r2SCAN meta-GGA gives intermetallic LaFe in R-3m (remark: doubtful: it relaxed to a cell whose proportions differ from the given one's by over 8%) a volume of 27.4 Å³/atom. r2SCANh predicts that KNa2Au3AsP in R3m has a volume of 23.6 Å³/atom.